## free-standing α-Al2O3(0001) slab (corundum, R-3c) with 8 cation layers, indexed on a 4.8 × 4.8 × 13.0 Å cell, with 2 H2O taken up on each face per 20 Å² cell
PBEsol on r²SCAN+rVV10 geometries results
remark: not checked against measurements
ΔE vs. bulk α phase (R-3c) + free H2O at 0 K: -53.9 meV per cation